Simulation summary

## BaScBr5 (C2/c, no. 15)
DD-r2SCANH with spin-orbit coupling results
computed energy band gap: 4.8 eV